Simulation summary

Task: estimate the r2SCAN meta-GGA result for N5 O2 Zr5 (C2/m).
Answer: plasma energy 2.82 eV, RMS Fermi velocity 6.54 ×10⁵ m/s, ρ_0λ product 41.1 ×10⁻¹⁶ Ω m², smallest intraband plasma frequency 1.34 eV, maximum plasma energy ħω_p 4.24 eV and ρλ along the most favorable axis 18.7 ×10⁻¹⁶ Ω m²

Q: What does r2SCAN meta-GGA give for Cu2Sb3 (R-3c)?
A: The plasma energy is 5.85 eV, the RMS Fermi velocity is 8.65 ×10⁵ m/s, the ρ_0λ product is 13.2 ×10⁻¹⁶ Ω m², the smallest intraband plasma frequency is 5.82 eV, the maximum plasma energy ħω_p is 5.91 eV and the ρλ along the most favorable axis is 12.8 ×10⁻¹⁶ Ω m².

Q: What does r2SCAN meta-GGA give for Nb2 Ta1 Ti1 (P4/mmm)?
A: The plasma energy is 6.57 eV, the RMS Fermi velocity is 4.26 ×10⁵ m/s, the ρ_0λ product is 5.28 ×10⁻¹⁶ Ω m², the smallest intraband plasma frequency is 6.45 eV, the maximum plasma energy ħω_p is 6.82 eV and the ρλ along the most favorable axis is 4.95 ×10⁻¹⁶ Ω m².

Task: estimate the r2SCAN meta-GGA result for Gd1 P1 Ru2 Si1 (I4mm).
Answer: plasma energy 4.22 eV, RMS Fermi velocity 5.86 ×10⁵ m/s, ρ_0λ product 16.9 ×10⁻¹⁶ Ω m², smallest intraband plasma frequency 3.62 eV, maximum plasma energy ħω_p 5.22 eV and ρλ along the most favorable axis 11.3 ×10⁻¹⁶ Ω m²

Task: estimate the r2SCAN meta-GGA result for YZn5Ga2 (Immm).
Answer: plasma energy 4.96 eV, RMS Fermi velocity 7.60 ×10⁵ m/s, ρ_0λ product 16.7 ×10⁻¹⁶ Ω m², smallest intraband plasma frequency 4.63 eV, maximum plasma energy ħω_p 5.52 eV and ρλ along the most favorable axis 14.6 ×10⁻¹⁶ Ω m²

Q: What does r2SCAN meta-GGA give for Ag5 Al2 (C2/c)?
A: The plasma energy is 6.72 eV, the RMS Fermi velocity is 10.5 ×10⁵ m/s, the ρ_0λ product is 11.9 ×10⁻¹⁶ Ω m², the smallest intraband plasma frequency is 6.46 eV, the maximum plasma energy ħω_p is 7.02 eV and the ρλ along the most favorable axis is 10.9 ×10⁻¹⁶ Ω m².

Task: estimate the r2SCAN meta-GGA result for In1 Mg2 (Pmmn).
Answer: plasma energy 6.72 eV, RMS Fermi velocity 11.2 ×10⁵ m/s, ρ_0λ product 13.1 ×10⁻¹⁶ Ω m², smallest intraband plasma frequency 5.66 eV, maximum plasma energy ħω_p 7.42 eV and ρλ along the most favorable axis 11.4 ×10⁻¹⁶ Ω m²

Q: What does r2SCAN+rVV10 give for Li1 Se3 Te1 Tl1 (Cmcm)?
A: The plasma energy is 2.28 eV, the RMS Fermi velocity is 6.04 ×10⁵ m/s, the ρ_0λ product is 69.7 ×10⁻¹⁶ Ω m², the smallest intraband plasma frequency is 0.97 eV, the maximum plasma energy ħω_p is 3.55 eV and the ρλ along the most favorable axis is 36.9 ×10⁻¹⁶ Ω m².